| crystal | system | theory | remark | quadrupole coupling C_Q of ¹⁷O [MHz] |
|---|---|---|---|---|
| InGaZnO₄ in the amorphous phase | O atom (bonded to 1 In, 2 Ga and 1 Zn; 3.33 Å from the defect) at an O vacancy holding one H (charge -1; as H on metal; the missing O was bonded to 3 In and 1 Ga; nearest metals In at 1.6 Å, In at 1.8 Å, In at 2.2 Å, Zn at 3.5 Å and Ga at 3.6 Å) | LAK on r2SCAN geometries | such values missed their lab check; a learned potential made the glass; metals trap two of the electrons, and in HSE06 such forms are almost never as stable as charge +1 | 3.32 |